DFT results

r2SCAN predicts that monoclinic Mg3Zn2In2 intermetallic (C2/m) has a Zn–Zn nearest-neighbor distance of 2.61 Å, a nearest-neighbour Mg–Zn distance of 2.80 Å and a nearest-neighbour Zn–In distance of 2.85 Å.